First-principles data

tetragonal Mg₇InSn₂ [I4/mmm, no. 139], (100) surface plane, slab thickness = 7.2 Å | DFT (PBEsol) | surface energy per unit area: 0.65 J/m2
orthorhombic MnFe₃Co [Imm2, no. 44], (010) surface plane, slab thickness = 7.0 Å | DFT (PBEsol) (remark: doubtful) | surface energy per unit area: 3.44 J/m2
tetragonal Zr₂NbSi₂ [P4/mbm, no. 127], (101) surface plane, slab thickness = 11.4 Å | r2SCAN+D3(BJ)-ATM (remark: doubtful: it includes the strain energy of another functional's geometry) | surface energy per unit area: 2.72 J/m2
orthorhombic ordered Zr₀.₄Ti₀.₆N [Immm, no. 71], (010) surface plane, slab thickness = 6.6 Å | DFT (PBEsol) | surface energy per unit area: 1.50 J/m2
Zr4Sb2AsP [P-3m1], (11-20) surface, 7.7 Å film | PET-MAD-S 1.6 (machine-learned potential) | surface energy per unit area: 1.53 J/m2
tetragonal RhZn₈ [I4/mmm, no. 139], (110) surface plane, slab thickness = 11.5 Å | DFT (PBEsol) | surface energy per unit area: 1.25 J/m2
tetragonal Ti₄CuZn [P4/mmm, no. 123], (110) surface plane, slab thickness = 8.2 Å | DFT (PBEsol) | surface energy per unit area: 2.14 J/m2
Ir4Ni [I4/m], (100) surface, 14.9 Å film | PET-OMat-S (machine-learned potential) | surface energy per unit area: 3.11 J/m2
Pd2Cu2Sn [C2/m], (100) surface, 12.6 Å film | DFT (PBEsol) | surface energy per unit area: 1.29 J/m2
Sr2CaAg3 [P-3m1], (10-10) surface, 9.3 Å film | DFT-LDA (remark: doubtful: it includes the strain energy of another functional's geometry) | surface energy per unit area: 0.93 J/m2
inverse Heusler Fe₂CoSi, (110) surface plane, slab thickness = 5.9 Å | BEEF-vdW (remark: doubtful: it includes the strain energy of another functional's geometry) | surface energy per unit area: 2.32 J/m2
orthorhombic Ag₂HgSI₂ [Cmc2₁, no. 36], (100) surface plane, slab thickness = 20.3 Å | r2SCAN+rVV10 | surface energy per unit area: 0.27 J/m2
hexagonal indium [P6₃/m, no. 176], (10-11) surface plane, slab thickness = 8.2 Å | BEEF-vdW (remark: doubtful: it includes the strain energy of another functional's geometry) | surface energy per unit area: 0.27 J/m2 [lab value: In (I4/mmm): mean surface energy = 0.63 J/m² (generally measured just below melting point)]
Li4CuNBr2 [Immm], (100) surface, 7.3 Å film | PET-OMAD-S (machine-learned potential) | surface energy per unit area: 0.80 J/m2
rhombohedral Ru₂Ir₂CuAl₃ [R-3m, no. 166], (10-10) surface plane, slab thickness = 6.1 Å | DFT-LDA (remark: doubtful: it includes the strain energy of another functional's geometry) | surface energy per unit area: 3.19 J/m2
double perovskite lanthanum zinc titanate, (010) surface plane, slab thickness = 8.4 Å | HSE12s (remark: doubtful: it includes the strain energy of another functional's geometry) | surface energy per unit area: 1.13 J/m2
tetragonal Rh₂PdSi₂ [P4/mbm, no. 127], (100) surface plane, slab thickness = 13.8 Å | SevenNet-0 (machine-learned potential) | surface energy per unit area: 1.30 J/m2
trigonal La₃Pd₆Zn₂Al [P-3m1, no. 164], (10-10) surface plane, slab thickness = 4.9 Å | DFT (PBEsol) | surface energy per unit area: 1.14 J/m2
orthorhombic InAlBSb₃ [Imm2, no. 44], (010) surface plane, slab thickness = 8.3 Å | r2SCAN+D3(BJ) | surface energy per unit area: 0.63 J/m2
orthorhombic GdRhSi [Pnma, no. 62], (110) surface plane, slab thickness = 7.3 Å | HSE06 hybrid DFT (remark: doubtful: it includes the strain energy of another functional's geometry) | surface energy per unit area: 1.78 J/m2
rhombohedral SrCaNCl [R3m, no. 160], (11-20) surface plane, slab thickness = 3.7 Å | HISS (remark: doubtful: it includes the strain energy of another functional's geometry) | surface energy per unit area: 0.64 J/m2
monoclinic La₈AgCu₂ [C2/m, no. 12], (010) surface plane, slab thickness = 7.7 Å | r2SCAN+SOC (remark: doubtful: it includes the strain energy of another functional's geometry) | surface energy per unit area: 0.82 J/m2
L21 DyAu₂In, (110) surface plane, slab thickness = 4.9 Å | r2SCAN meta-GGA (remark: doubtful: it includes the strain energy of another functional's geometry) | surface energy per unit area: 0.66 J/m2
trigonal GaBN₂ [P3m1, no. 156], (11-20) surface plane, slab thickness = 7.2 Å | DFT (PBEsol) | surface energy per unit area: 0.74 J/m2